Simulation summary

a bilayer of WSSe (S-W-Se from the bottom) on MoSSe (Se-Mo-S from the bottom) in AbA BcB stacking (site order bottom to top, uppercase = anion, coherently strained layers) was studied in HSE06-D3(BJ) on r²SCAN+rVV10 geometries (remark: not checked against measurements), where its electrostatic potential jump from the vacuum below to the vacuum above equals -66.3 mV.
bilayer α-In2Se3 with oppositely polarized layers (tetrahedral sides inward) in AcBbA BcCaB registry (layers pressed together at 2 GPa, registry given from bottom to top, anions as capital letters) was studied in HSE06-D3(BJ) on r²SCAN+rVV10 geometries (remark: not checked against measurements; a layer's own planes slip at some shifts, so it may keep its form only by symmetry), where its electrostatic potential jump from the vacuum below to the vacuum above equals -0.5 mV.